1. GaAuNb (P2₁/m): r2SCAN elastic stiffness constant C46 1.0 GPa